[LDA + Kubo-Greenwood on PBEsol geometries] Al3Zr in I4/mmm, randomly placed Zr atoms on Al sites, D023 structure, 2.9 per 100 lattice sites, or 4% of the Al sites, atoms at rest, averaged over directions (remark: not checked against measurements): residual resistivity ρ_0 = 98.9 uOhm cm, residual resistivity per unit defect concentration = 34 μΩ cm per % of sites
[r2SCAN+rVV10] Ru(0001) at a terrace loading of 4.0 F/nm², etch step *RuF5 + *F → RuF6(g) (the Ru is an adatom, and takes F from the terrace), 1.01 nm² cell (remark: not checked against measurements): ΔE_r to the lowest-energy adsorbed product found = 1.25 eV
[a collision-limit estimate on r2SCAN-D4//PBE0-D3(BJ) with Lindemann falloff] the gas-phase reaction CHF3 → CF3 + H (remark: not checked against measurements): log10(k_max / s⁻¹) at 300 °C in 100 Pa N2, with k_max an upper bound on the rate constant = -23.7
[CCSD(T)//ωB97X-D3(BJ)] gaseous SnMe2(NH2), name: amidodimethyltin (remark: not checked against measurements): first vertical ionization energy = 7.02 eV, adiabatic ionisation potential (AIP) = 6.20 eV, EA_v = 1.04 eV, EA (adiabatic) = 1.70 eV, anion vertical detachment energy = 2.27 eV
[HSE06 hybrid DFT] Si dangling bond back-bonded to three O atoms near the interface of SiO2 on Si0.75Ge0.25(001) strained to Si, 3.6 Å into the amorphous SiO2 from interface 2, total charge 0, reaction: Si-H + HCl → Si-Cl + H2 (remark: one path at one site in one model; not checked against measurements): relative energy of the initial configuration (zero: neutral passivated defect alone + gaseous HCl) = 0.11 eV, transition-state energy relative to the isolated neutral passivated site and gas-phase HCl = 1.78 eV, E_final − [E(isolated neutral passivated site) + E(HCl, gas)] = -0.28 eV, total-energy change from separated reactants to separated products = -0.67 eV
[optB88-vdW//r2SCAN+rVV10] bare TiN(100), reaction RuCp2 → C10H9Ru* + H* (by C-H scission, with the H going to the surface's N; RuCp2 = bis(cyclopentadienyl)ruthenium) at a full inhibitor layer of bis(dimethylamino)dimethylsilane (bound by SiMe2(NMe2)2 → SiC4H12N* + C2H6N*; 1.1 per nm²), 1.78 nm² cell (remark: not checked against measurements): TS energy relative to separated reactants = 0.91 eV, shift of the transition-state energy by the inhibitor, inhibited less uninhibited surface, each at its best site = 0.60 eV, ΔE_r for forming the adsorbed products from the non-interacting reactants = 0.57 eV
[RPBE//rev-vdW-DF2] SiCl2I(a) → SiCl2(a) + I(a) step on the C49-TiSi2(021) slab terminated by Si (bulk cell with a < c < b) (remark: not checked against measurements; the surface itself rearranges; a bond is so stretched that an adsorbate may be little more than its pieces): reaction energy with each species adsorbed separately = -1.01 eV
[r2SCAN+rVV10] pristine monoclinic ZrO2(-111) slab after swapping 5.3 O atoms per nm² for 2 F atoms each, removal of one surface atom as ZrF4(g), 1.33 nm² cell (remark: not checked against measurements; an upper bound): removal energy at the easiest site found, with any ligands taken from the surface = 4.70 eV
[r2SCAN meta-GGA] amorphous In-Ga-Zn oxide (In:Ga:Zn = 10:1:1), O atom (bonded to 4 In at 2.11 to 2.21 Å), defect-free, quenched sample 4 (remark: such values missed their lab check; a learned potential made the glass): electric quadrupole coupling constant C_Q of the O-17 nucleus = 1.82 MHz, EFG tensor asymmetry = 0.87
[r2SCAN meta-GGA] amorphous InGaZnO4 of low density (4.75 g/cm³), Zn atom (bonded to 4 O; 3.73 Å from the defect) at interstitial H (charge -1; as H on metal; nearest metals In at 1.7 Å, Ga at 2.8 Å, Ga at 3.5 Å and Zn at 3.7 Å) (remark: not checked against measurements; a learned potential made the glass; usually not the lowest form at this charge; without the cell's charged background, about 0.2 eV higher per unit of positive charge; with the core hole its sign may differ): Zn 1s BE shift (initial state only) vs. mean Zn BE of the defect-free film = -0.17 eV, defect-induced initial-state shift in the Zn 1s binding energy of the same atom = -0.34 eV
[B2GP-PLYP-D3(BJ)//ωB97X-D3(BJ)] gaseous WO(NH2)⁻, triplet, anion of: amidooxotungsten (remark: the singlet is spin-contaminated, so the true gap is probably about twice this; a ground state's spin is unsure): electronic energy of the singlet state with respect to the triplet state = 0.25 eV
[r2SCAN+rVV10] (3-aminopropyl)triethoxysilane adsorbed on α-cristobalite SiO2(101) with 4.9 single silanols per nm², coverage 0.61 per nm², intact: shortest O-H···N hydrogen bond length, from surface H to acceptor N = 1.54 Å, largest change in Si–O bond distance upon adsorption = 0.016 Å, largest change in C–O bond distance upon adsorption = 0.013 Å